When CaPd2Sn (space group R-3m) is calculated with HSE06, the E_f is -0.86 eV per atom. When AlC4HfZr2 (space group Pmmm, orthorhombic) is calculated with r2SCAN, the E_f is -0.58 eV per atom.